Simulation summary

ordered Sr$_{0.5}$Ca$_{0.5}$Ga (No. 38), (0 1 0) slab, 8.2 Å thick by r2SCAN meta-GGA -> workfunction 2.73 eV
ScSbSeTe2 (P1), neutral Sc vacancy (site 3 of 3), 30-atom cell, from the pure elements by rVV10 (remark: doubtful: the cell, or its vacuum, may be too small for this result) -> defect formation enthalpy ΔH$_{f}$ 4.37 eV